Crystal	Symmetry	System	Method	Remark	Result
a-In-Zn-O (cation ratio In:Zn = 2:1)	-	O atom (bonded to 4 In at 2.14 to 2.28 Å) (the 2nd highest in coupling of 3 such), defect-free, quenched sample 1	LAK on r2SCAN geometries	such values missed their lab check; a learned potential made the glass	¹⁷O NMR quadrupolar coupling parameter C_Q -1.43 MHz
amorphous In-Ga-Zn-O (In:Ga:Zn = 2:2:1)	-	O atom (neighbours Ga at 1.85 Å (which has 4 O), Ga at 1.85 Å (4 O), In at 2.15 Å (5 O)), defect-free, quenched sample 4, 1 eV broadening, energy scale calibrated to ZnO's measured peak	r2SCAN with a full core hole	such values missed their lab check; a learned potential made the glass	X-ray absorption onset E_onset at the O K edge (0.25 Mb criterion) 532.53 eV; spectral centroid Ec of the oxygen K-edge absorption in the range 528 to 548 eV 538.78 eV; O K-edge XAS peak position (1st of 4 peaks) 534.2 eV; energy of the 2nd of 4 peaks in the O K-edge XANES 537.4 eV; O K-edge absorption peak energy (3rd of 4 peaks) 539.9 eV; E_peak (O K-edge XAS, peak 4 of 4) 546.7 eV
aqueous reaction of water with the SiGe model cluster Si(GeH₃)₂(OH)-GeH₃ that breaks the Si–Ge bond	-	3 further explicit waters, in pure water, associative path	ωB97M-V/SMD//B3LYP-D4	this method missed its lab check; in ωB97M-V/SMD it lies below a neighboring minimum, so is no barrier from that side	first transition-state free energy with respect to infinitely separated reactants (silicon–oxygen bond formation and hydrogen transfer, 25 °C) 81.5 kJ mol⁻¹; ΔG‡ of TS4 (H transfer) measured from the separated reactants at 25 °C 65.4 kJ mol⁻¹
alpha-quartz SiO₂	-	germanium-on-silicon substitution adjacent to a tin-on-silicon substitution (GeSi–SnSi), charge 0	r²SCAN	such values missed their lab check	initial-state O 1s core-level binding energy shift relative to the pristine crystal for an atom 3.1 Å from the defect center 0.02 eV; initial-state Si 2p core-level binding energy shift relative to the pristine crystal for an atom 3.5 Å from the defect center 0.00 eV; initial-state Si 2p core-level binding energy shift relative to the pristine crystal for an atom 3.6 Å from the defect center -0.16 eV; initial-state Si 2p core-level binding energy shift relative to the pristine crystal for an atom 3.8 Å from the defect center -0.01 eV; initial-state Si 2p core-level binding energy shift relative to the pristine crystal for an atom 4.0 Å from the defect center -0.14 eV; initial-state Si 2p core-level binding energy shift relative to the pristine crystal for an atom 4.1 Å from the defect center -0.10 eV
SiF₂CH₃* dissociation to CH₃* and SiF₂* on the silicon-terminated hexagonal MoSi₂(101̄1) surface	-	-	harmonic transition-state theory on rev-vdW-DF2	this method missed its lab check on barriers	lg(k_fwd/s⁻¹) at 200 °C 7.1; lg(k_fwd/s⁻¹) at 300 °C 7.9; lg(k_fwd/s⁻¹) at 400 °C 8.5; 300 °C reverse rate constant per site at unit coverages, log10(k/s⁻¹) 4.7
tetragonal (P42/nmc) HfO2 with Y on 12.5% of the cation sites and compensating vacancies on 3.12% of the O sites, with the dopants filling adjacent cation planes in turn, normal to the polar phase's c axis	-	stress-free, Hf28Y4O62 cell	r²SCAN	not checked against measurements; the tetragonal cell is distorted, and is tetragonal only on average	one third of the trace of the optical dielectric tensor 4.59
the gas-phase dissociative ionization e⁻ + CrOCl3 → CrCl3⁺ + O + 2 e⁻	-	-	CCSD(T)//ωB97X-D3(BJ)	not checked against measurements; some of this molecule's thresholds have a large triples correction	reaction threshold energy from thermochemistry at 0 K 14.48 eV
a-In-Zn-O (cation ratio In:Zn = 1:3)	-	O atom (bonded to 4 Zn; 2.46 Å from the defect) at interstitial H (charge -1; as H on metal; nearest metals Zn at 1.7 Å, Zn at 1.8 Å, Zn at 2.5 Å, Zn at 2.6 Å and Zn at 3.0 Å)	LAK on r2SCAN geometries	such values missed their lab check; a learned potential made the glass; usually not the lowest form at this charge; includes a lasting rearrangement of the glass	¹⁷O NMR quadrupolar coupling parameter C_Q -2.04 MHz
Ca3Ir4Si4	I-43m	r2SCAN structure	PBEsol + Boltzmann transport with a constant mean free path	the same calculation in r2SCAN missed its lab check	ordinary Hall coefficient for ωcτ ≪ 1 at 295 K (RH < 0 for electrons) -1.90 ×10⁻¹⁰ m³/C
Zn_Nb defect 4.1 Å beneath the Si-terminated (101̄2) surface of NbSi₂	-	-	RPBE on rescaled rev-vdW-DF2 geometries	the same calculation in rev-vdW-DF2 missed its lab check on pure metals	reaction energy ΔE for host + Zn(s) → Zn-substituted host + Nb(s) 3.57 eV
Be1 O1	P6₃mc	1/3[1̄21̄0](101̄0) slip, between atomic planes 1.51 Å apart, under 3% compressive strain along the plane's normal, counting the work against that constant stress	r²SCAN	not checked against measurements	γ_usf with in-plane atomic positions held fixed and relaxation along the plane normal 3127 mJ/m²; fractional slip displacement at the energy maximum, relaxed only along the plane normal 0.5; theoretical shear strength from the maximum slope of the γ-surface slip path, with relaxation only perpendicular to the slip plane 38.69 GPa
hydroxylated monoclinic HfO2(001), with 7.6 bridging OH per nm², after replacing 5.7 OH per nm² by Br	-	1.05 nm² cell	r2SCAN+rVV10	from a provisional projection	average Br–Hf ICOHP of added Br bonded to 2 Hf -3.12 eV; ICOBI_avg (Br–Hf) for added Br with 2 Br–Hf bonds 0.52
Ru_Al at the (101)[010] symmetric tilt grain boundary in θ-CuAl₂	-	one solute atom per 0.92 nm²	RPBE	not checked against measurements; a lower structure of the clean boundary exists	Rice-Wang change in work of separation per solute atom, solute left in its as-cleaved position (negative if embrittling) 0.53 eV
Al at the (213̄1) twin boundary in hcp Ru	-	one solute atom per 0.93 nm²	PBEsol	only its sign in r2SCAN was checked against measurements	Rice-Wang change in cleavage work per impurity atom (negative when embrittling), impurity at its minimum-energy site on either cleaved surface -0.95 eV
pristine iridium (111) substrate	-	O atom (bonded to 3 Ir of the surface) of adsorbed atomic O, coverage 0.98 per nm²	RPBE ΔSCF on r2SCAN+rVV10 geometries	-	O 1s core-electron binding energy (CEBE) from EF on a scale anchored to one measured line 530.32 eV
CoCp(CO)2 adsorbed on bare Cu2O(111)	-	coverage 0.81 per nm², intact	r2SCAN+rVV10	the surface is metastable, as it has a lower form; a bond of the surface opens	largest adsorption-induced change in C-C bond length 0.024 Å
α-Al2O3	R-3c	vacancy of O next to a vacancy of O, charge -1, spin 1/2, about Ci symmetry, nucleus: O with 4 Al at 1.84 to 1.97 Å, 3.04 Å from the atom with the most spin, mean of 2 alike	DD-PBE0 on HSE06 geometries	-	¹⁷O isotropic hyperfine coupling constant -19.8 MHz; ¹⁷O anisotropic HFCC A_aniso (A∥ = A_iso + 2A_aniso) -1.76 MHz; oxygen-17 quadrupole coupling constant (QCC) 2.16 MHz; ∫(ρ↑ − ρ↓) dV over the atom's Voronoi cell 0.014 electrons
the gas-phase reaction Rh(cod)Cp → Rh(cod) + Cp	-	cod: 1,5-cyclooctadiene	CCSD(T)//PBE0-D3(BJ)	not checked against measurements	ΔHr(T = 298 K) 416.5 kJ mol⁻¹
Al3 N4 Y1	Cm	nickel-on-yttrium substitution (NiY), an ordered alloy, with the pure elements as reservoirs	HSE06	a hybrid suits this metal reservoir poorly; not checked against measurements	E_form at the VBM (q = -1) 4.81 eV
gaseous RhH(acac)(CH3)(CO)	-	acac: acetylacetonate	ωB97X-D3(BJ)	a species has a lower, rearranged form	molecular dipole moment 2.26 D
(100) germanium with a 2×1 dimer reconstruction and every dimer atom singly Cl-terminated	-	etch step (*Ge)2(*GeCl)GeCl + H2O(g) → (*Ge)2(*GeCl)Ge(OH) + HCl(g) (H2O replacing Cl), 1.28 nm² cell	r2SCAN+rVV10	its k-points omit Γ, so the gap may be too wide	pre-reaction highest occupied energy level of the slab with respect to vacuum -6.41 eV; vacuum-aligned LUMO level of the starting slab -5.10 eV; highest occupied energy level of the slab relative to vacuum after the reaction step and removal of any gaseous product -6.27 eV; vacuum-referenced energy of the slab's lowest unoccupied state after reaction and desorption of any volatile product -4.95 eV
MgCp2 adsorbed on hydroxylated monoclinic ZrO2(-111), with 4.5 bridging OH per nm²	-	coverage 0.75 per nm², intact	ωB97M-V//r2SCAN+rVV10	not checked against measurements; partly dissociated, with a bond stretched by over 18%; a bond of the surface opens	E_ads (negative for stable adsorption) -1.74 eV
aqueous [Mn(NH3)(H2O)5]²⁺	-	octahedral, sextet	ωB97M-V/SMD//B3LYP-D4 with 12 explicit outer waters	-	total charge on the outer waters from IAO population analysis 0.52 e
4H-SiC	-	iron interstitial defect (Feᵢ), 4H polytype, charge -2, no free-carrier scattering, averaged over directions	r2SCAN + T-matrix and Boltzmann transport	this method missed its lab check on dopants that give free carriers; the defect's scattering is probably a little low	defect concentration for a 10% reduction in lattice thermal conductivity at 300 K 4.5e+18 cm⁻³; defect concentration for a 50% reduction in lattice thermal conductivity at 300 K 7.5e+19 cm⁻³